Calculated properties

[ωB97X-D3(BJ)] gaseous benzotriazole⁻, doublet, anion of: benzotriazole (remark: more diffuse functions might bind the anion more; the ion is at best metastable): most positive Hirshfeld charge on one N atom that bears no H = -0.22 e, lowest Hirshfeld spin population on one CH group = 0, highest Hirshfeld spin population on one CH group = 0.23, lowest Hirshfeld spin population on one C atom that bears no H = -0.02, highest Hirshfeld spin population on one C atom that bears no H = 0.01, Hirshfeld spin population on the NH group = 0.06